Computed values

| formula | space group | functional | result |
|---|---|---|---|
| MgAu4Ga | Cmmm | r2SCAN | imaginary part of the interband dielectric function at 3 eV 7.1; imaginary part of the interband dielectric function at 5 eV 4.6 |
| CoNiZnGa | F-43m | r2SCAN | imaginary part of the interband dielectric function at 0.5 eV 26; imaginary part of the interband dielectric function at 0.75 eV 17; imaginary part of the interband dielectric function at 1 eV 21; imaginary part of the interband dielectric function at 1.25 eV 28; imaginary part of the interband dielectric function at 1.5 eV 28; imaginary part of the interband dielectric function at 2 eV 17 |
| ScZrTe4 | P2/m | r²SCAN+rVV10 | imaginary part of the interband dielectric function at 3 eV 5.4; imaginary part of the interband dielectric function at 5 eV 7.9 |
| Y3ScZn4 | R-3m | r2SCAN | imaginary part of the interband dielectric function at 0.5 eV 15; imaginary part of the interband dielectric function at 0.75 eV 7.9; imaginary part of the interband dielectric function at 1 eV 12; imaginary part of the interband dielectric function at 1.25 eV 17; imaginary part of the interband dielectric function at 1.5 eV 19; imaginary part of the interband dielectric function at 2 eV 17 |